Calculated properties

crystal; space group; case; functional; formation energy [eV per atom]
KScO₂; R-3m; -; HSE; -2.86
Fe₆Si₂P; P-62m; -; GGA-PBE; -0.39
RbMn₂ScTe₄; Cmme; -; r2SCAN+rVV10; -0.87
NaLi₂Bi; Fm-3m; -; r²SCAN; -0.60
RaSrHf2O6; Pmma; -; r²SCAN; -3.59
Cs2Ba2V3F12; P-3; -; r2SCAN+U; -3.36
CeThAsP; I41md; -; r²SCAN; -1.73
NiTiS₂; P3m1; -; GGA-PBEsol; -1.13
ScIrSi; P-62m; -; r²SCAN; -1.18
RbMn₃ScTe₅; P2₁; -; r2SCAN+rVV10; -0.88
ScIrGe2; Pnma; -; r²SCAN; -0.70
Ba8Mn13Pd3O40; P2/m; -; r2SCAN+U; -2.08
LiBa₄N₃; R3m; -; rev-vdW-DF2; -0.49
EuBi₂O₄Cl; P4/mmm; -; GGA-PBE; -1.82
RbZr2S4; P21/m; no spin; r2SCAN+rVV10; -1.86
GdNi3; R-3m; -; GGA-PBE; -0.39
K2MnF6; P63mc; -; r2SCAN+U; -2.94
Na₂LiBO₃; P2₁/m; -; r²SCAN; -2.19
Sr₂CoTi₂O₇; Cmcm; -; r2SCAN+U; -2.93
LaMnCo₄; Cmmm; -; GGA-PBE; 0.01
TiPdBe₂; P6₃/mmc; -; r²SCAN; -0.30
Zr₂ReCo₃; C2/m; -; r²SCAN; -0.22
AsHF₆; P-1; -; r2SCAN+D4; -2.10
AgGaSeS; Pna2₁; -; GGA-PBE; -0.48